Calculated properties

KNa5AlAs3 (P-1, no. 2) / Boltzmann equation in the hybrid HSE06 / off-diagonal fraction κOD/κL at 300 K from phonon Boltzmann transport at the HSE06 level: 46.13 % / lattice thermal conductivity anisotropy ratio κ_max/κ_min at 300 K (BTE, HSE06): 1.37 / smallest principal value of the HSE06 BTE lattice thermal conductivity tensor at 300 K: 0.55 W m⁻¹ K⁻¹ / average phonon linewidth-to-frequency ratio at 300 K from the Boltzmann transport equation with HSE06: 6.36 % / κl,avg (HSE06, T = 300 K): 0.63 W m⁻¹ K⁻¹
MgGeN2 (Pca21, no. 29) / Boltzmann equation in the hybrid HSE06 / off-diagonal fraction κOD/κL at 300 K from phonon Boltzmann transport at the HSE06 level: 0.94 % / lattice thermal conductivity anisotropy ratio κ_max/κ_min at 300 K (BTE, HSE06): 1.12 / smallest principal value of the lattice thermal conductivity tensor at 300 K (HSE06): 44.9 W m⁻¹ K⁻¹ / average phonon linewidth-to-frequency ratio at 300 K from the Boltzmann transport equation with HSE06: 0.40 % / average κL at 300 K (HSE06, BTE): 48.39 W m⁻¹ K⁻¹
Zn4H2SCl4 (I41/amd, no. 141) / Boltzmann equation in the hybrid HSE06 / off-diagonal fraction κOD/κL at 300 K from phonon Boltzmann transport at the HSE06 level: 19.67 % / lattice thermal conductivity anisotropy ratio κ_max/κ_min at 300 K (BTE, HSE06): 1.04 / smallest principal value of the HSE06 BTE lattice thermal conductivity tensor at 300 K: 1.33 W m⁻¹ K⁻¹ / average phonon linewidth-to-frequency ratio at 300 K from the Boltzmann transport equation with HSE06: 5.82 % / κl,avg (HSE06, T = 300 K): 1.36 W m⁻¹ K⁻¹
TiGe7O16 (P2, no. 3) / Boltzmann equation in the hybrid HSE06 / off-diagonal fraction κOD/κL at 300 K from phonon Boltzmann transport at the HSE06 level: 4.07 % / lattice thermal conductivity anisotropy ratio κ_max/κ_min at 300 K (BTE, HSE06): 1.30 / smallest principal value of the lattice thermal conductivity tensor at 300 K (HSE06): 16.3 W m⁻¹ K⁻¹ / average phonon linewidth-to-frequency ratio at 300 K from the Boltzmann transport equation with HSE06: 1.06 % / average κL at 300 K (HSE06, BTE): 18.64 W m⁻¹ K⁻¹
CsCuO (Ibca, no. 73) / Boltzmann equation in the hybrid HSE06 / off-diagonal fraction κOD/κL at 300 K from phonon Boltzmann transport at the HSE06 level: 41.72 % / lattice thermal conductivity anisotropy ratio κ_max/κ_min at 300 K (BTE, HSE06): 1.56 / smallest principal value of the HSE06 BTE lattice thermal conductivity tensor at 300 K: 0.33 W m⁻¹ K⁻¹ / average phonon linewidth-to-frequency ratio at 300 K from the Boltzmann transport equation with HSE06: 7.18 % / κl,avg (HSE06, T = 300 K): 0.43 W m⁻¹ K⁻¹
KNaLiAs (P-3m1) / Boltzmann equation in the hybrid HSE06 / off-diagonal fraction κOD/κL at 300 K from phonon Boltzmann transport at the HSE06 level: 9.34 % / lattice thermal conductivity anisotropy ratio κ_max/κ_min at 300 K (BTE, HSE06): 1.42 / smallest principal value of the HSE06 BTE lattice thermal conductivity tensor at 300 K: 1.30 W m⁻¹ K⁻¹ / average phonon linewidth-to-frequency ratio at 300 K from the Boltzmann transport equation with HSE06: 3.03 % / κl,avg (HSE06, T = 300 K): 1.67 W m⁻¹ K⁻¹
GaSi3C3N (Pm, no. 6) / Boltzmann equation in the hybrid HSE06 / off-diagonal fraction κOD/κL at 300 K from phonon Boltzmann transport at the HSE06 level: 0.04 % / lattice thermal conductivity anisotropy ratio κ_max/κ_min at 300 K (BTE, HSE06): 1.34 / smallest principal value of the HSE06 BTE lattice thermal conductivity tensor at 300 K: 149.43 W m⁻¹ K⁻¹ / average phonon linewidth-to-frequency ratio at 300 K from the Boltzmann transport equation with HSE06: 0.22 % / κl,avg (HSE06, T = 300 K): 169.28 W m⁻¹ K⁻¹
TlBaMg3V3O12 (Imma, no. 74) / Boltzmann equation in the hybrid HSE06 / off-diagonal fraction κOD/κL at 300 K from phonon Boltzmann transport at the HSE06 level: 31.94 % / lattice thermal conductivity anisotropy ratio κ_max/κ_min at 300 K (BTE, HSE06): 1.08 / smallest principal value of the HSE06 BTE lattice thermal conductivity tensor at 300 K: 1.51 W m⁻¹ K⁻¹ / mean relative phonon linewidth at 300 K (HSE06): 4.4 % / average κL at 300 K (HSE06, BTE): 1.55 W m⁻¹ K⁻¹
LuCuO3 (Pnma, no. 62) / Boltzmann equation in the hybrid HSE06 / off-diagonal fraction κOD/κL at 300 K from phonon Boltzmann transport at the HSE06 level: 4.71 % / lattice thermal conductivity anisotropy ratio κ_max/κ_min at 300 K (BTE, HSE06): 2.41 / smallest principal value of the HSE06 BTE lattice thermal conductivity tensor at 300 K: 4.02 W m⁻¹ K⁻¹ / mean relative phonon linewidth at 300 K (HSE06): 1.6 % / κl,avg (HSE06, T = 300 K): 6.4 W m⁻¹ K⁻¹
MgNiO2 (I41/amd, no. 141) / Boltzmann equation in the hybrid HSE06 / off-diagonal fraction κOD/κL at 300 K from phonon Boltzmann transport at the HSE06 level: 1.39 % / average phonon linewidth-to-frequency ratio at 300 K from the Boltzmann transport equation with HSE06: 1.14 %
LiGa2Al4SnAs7 (P3m1, no. 156) / Boltzmann equation in the hybrid HSE06 / off-diagonal fraction κOD/κL at 300 K from phonon Boltzmann transport at the HSE06 level: 1.90 % / mean relative phonon linewidth at 300 K (HSE06): 2.0 % / average κL at 300 K (HSE06, BTE): 7.72 W m⁻¹ K⁻¹
NiSiO3 (C2/c, no. 15) / Boltzmann equation in the hybrid HSE06 / off-diagonal fraction κOD/κL at 300 K from phonon Boltzmann transport at the HSE06 level: 10.33 % / average phonon linewidth-to-frequency ratio at 300 K from the Boltzmann transport equation with HSE06: 1.97 %
CuAu-ordered Ga2AsP (P-4m2) / Boltzmann equation in the hybrid HSE06 / off-diagonal fraction κOD/κL at 300 K from phonon Boltzmann transport at the HSE06 level: 0.00 % / lattice thermal conductivity anisotropy ratio κ_max/κ_min at 300 K (BTE, HSE06): 1.18 / smallest principal value of the HSE06 BTE lattice thermal conductivity tensor at 300 K: 41.25 W m⁻¹ K⁻¹ / average phonon linewidth-to-frequency ratio at 300 K from the Boltzmann transport equation with HSE06: 0.50 % / κl,avg (HSE06, T = 300 K): 46.1 W m⁻¹ K⁻¹ [expt.: GaP0.5As0.5 (alloy, F-43m): thermal conductivity 0.14 W/(cm K) (polycrystal, 273 K, Te-, Se- or Si-doped, n = 2-4e18 cm-3)]
ramsdellite-type TiO2 / Boltzmann equation in the hybrid HSE06 / off-diagonal fraction κOD/κL at 300 K from phonon Boltzmann transport at the HSE06 level: 11.77 % / lattice thermal conductivity anisotropy ratio κ_max/κ_min at 300 K (BTE, HSE06): 2.22 / smallest principal value of the HSE06 BTE lattice thermal conductivity tensor at 300 K: 4.13 W m⁻¹ K⁻¹ / average phonon linewidth-to-frequency ratio at 300 K from the Boltzmann transport equation with HSE06: 5.46 % / κl,avg (HSE06, T = 300 K): 5.9 W m⁻¹ K⁻¹ [expt.: TiO2 (P42/mnm): thermal conductivity 8.4 W/(m K) (polycrystal, 300 K, sample density 4157 kg/m3)]
Al4SiO8 (C2/m) / Boltzmann equation in the hybrid HSE06 / off-diagonal fraction κOD/κL at 300 K from phonon Boltzmann transport at the HSE06 level: 1.94 % / lattice thermal conductivity anisotropy ratio κ_max/κ_min at 300 K (BTE, HSE06): 2.48 / smallest principal value of the HSE06 BTE lattice thermal conductivity tensor at 300 K: 17.24 W m⁻¹ K⁻¹ / average phonon linewidth-to-frequency ratio at 300 K from the Boltzmann transport equation with HSE06: 1.00 % / κl,avg (HSE06, T = 300 K): 28.22 W m⁻¹ K⁻¹
Cu5ZnO8 (I-4m2, no. 119) / Boltzmann equation in the hybrid HSE06 / off-diagonal fraction κOD/κL at 300 K from phonon Boltzmann transport at the HSE06 level: 3.97 % / mean relative phonon linewidth at 300 K (HSE06): 1.5 %